r2SCAN with HSE06 band edges run on wurtzite indium nitride in P6₃mc, substitutional P impurity at the N site (P_{N}), Δμ_P = -1.29 eV, Δμ_N = -0.2 eV, relative to the elemental phases (remark: an unsure finite-size correction; not converged with the cell's size; not checked against measurements) finished: ΔE_f(q = +3) with the Fermi energy at the VBM = 2.15 eV
r2SCAN+rVV10 run on 2D MoS₂ (one monolayer thick) after uptake of 2.9 Cl atoms per nm², 1.40 nm² surface cell (remark: a rebuilt layer, which a real surface needn't reach; this coverage is unstable against its neighbours, or a lower structure was missed) finished: Bader charge state (average net charge) of newly added Cl attached to 1 Mo = -0.46 e, average Cl–Mo bond length of added Cl bonded to 1 Mo = 2.275 Å
r2SCAN run on substitutional N at the O site in a-InGaZnO with In:Ga:Zn = 2:1:3, O site, pre-defect nearest-neighbor distances 2.10 Å (In), 2.10 Å (In), 2.17 Å (Zn), 2.26 Å (In) (remark: a learned potential made the glass; not checked against measurements, and a related check on crystals missed; the RPA puts such levels lower in energy; one site in one model) finished: transition level (−/+) below E_c = 0.34 eV
harmonic transition-state theory on RPBE//rev-vdW-DF2 run on the reaction HCN* → CH* + N* on Al/Rh-terminated RhAl(110) finished: 200 °C forward rate constant, log10(k/s⁻¹) = -6.1, 300 °C forward rate constant, log10(k/s⁻¹) = -2.8, 400 °C forward rate constant, log10(k/s⁻¹) = -0.5, log10 of the backward rate constant in site⁻¹ s⁻¹ at 300 °C and unit coverages = 5.2, log10 of the reactive sticking coefficient at 300 °C = -15.0
r2SCAN + spin-orbit coupling + Boltzmann transport with a constant relaxation time run on fluorite-type AuIn₂, r2SCAN-optimized geometry (remark: the same calculation in r2SCAN missed its lab check on Hall coefficients for a constant mean free path) finished: initial slope dρ_H/dB of the ordinary Hall resistivity at 295 K (negative if electron-like) = 1.12 ×10⁻¹⁰ m³/C
r2SCAN with HSE06 band edges run on 3C-silicon carbide in F4̄3m, substitutional Na impurity at the Si site (Na_{Si}) (remark: a further charge may be stable) finished: maximum stable charge state, q_max = 0.00 e
r2SCAN+rVV10 run on the 180° domain wall on (11-20) in wurtzite GaN, the armchair inversion boundary (remark: not checked against measurements) finished: domain wall energy density = 398.5 mJ/m², domain-wall sideways-motion barrier per unit area (entire wall advancing one step) = 317.5 mJ/m², electric field that suppresses the barrier to collective motion of the entire domain wall at 0 K = 27 MV/cm, polarization difference across the domain wall = 268.4 μC/cm²
LAK + Boltzmann transport with a constant mean free path run on AuCu3-type Ga₃Sc, r2SCAN-optimized geometry (remark: the same calculation in r2SCAN missed its lab check) finished: initial slope dρ_H/dB of the ordinary Hall resistivity at 295 K (negative if electron-like) = -2.39 ×10⁻¹⁰ m³/C
PBEsol run on c-silicon, interstitial Zn atom (Znᵢ), at the energy minimum of the migration path (remark: the same calculation in r2SCAN missed its lab check) finished: relaxation volume in charge state 0 = 8.8 Å3
optB88-vdW//rev-vdW-DF2 run on the reaction Al(C2H5)I2* → Al(C2H5)I* + I* on Al-terminated Al3Ti(110) (remark: this method puts whole depositions too far uphill) finished: reaction energy at infinite separation of the adsorbed species = 0.04 eV
HSE06-D3(BJ)//r2SCAN+rVV10 run on amorphous SiO2 with 4.1 OH per nm², reaction C4H10O3P* + H* → BuPO3H2 at a full inhibitor layer of butylphosphonic acid (bound by BuPO3H2 + OH* → PC4H10O3* + H2O; 3.4 per nm²), 1.45 nm² cell (remark: r2SCAN+rVV10 missed its lab check on layers' densities and losses; one patch of a glass that a learned potential made; the slab has a lower form) finished: kinetic barrier = 2.26 eV
RPBE run on Ru at the Mo(001)/TiN(001) coincidence interface, one impurity atom per 0.79 nm², near-coincidence match of 8:9 surface cells, in-plane rotation 45°, misfit accommodated by straining TiN -0.7% and -0.7% (remark: the same calculation in r2SCAN missed its lab check; an idealized interface, with no sites tried inside the TiN) finished: Rice-Wang ΔW_sep per solute, solute retained on the cleaved TiN surface (< 0 embrittling) = 4.09 eV